First-principles data

Crystal; Space group; Case; Method; Result
KScTi2O6; No. 38; -; DFT-r2SCAN; average electron effective mass 2.98 m_0
Ca3CTe; No. 221; -0.75% [001] uniaxial strain; DFT-PBEsol; lowest q = 0 optical phonon frequency ν_opt (minus sign if imaginary) 78.07 cm-1